Computed values

formula & symmetry & system & method & result \\
\hline
Sc4SbS2 & P21/m & B incorporated on the S sublattice, 1 in every 8 substituted & r2SCAN & DOS within ~0.4 eV of EF 0.550 states/eV per atom \\
SnTe5(100) & P2/m & slab thickness = 11.0 Å & optB86b-vdW & DOS within ~0.2 eV of EF 0.713 states/eV per atom \\
Mn2Li14O9 & P-3 & - & N12 & net magnetic moment μ 0.4 μB/atom \\
Zr2InN & P63/mmc & B substituting for N, 1 in 8 & r²SCAN+D3(BJ) & substitution energy E_sub 2.1 eV \\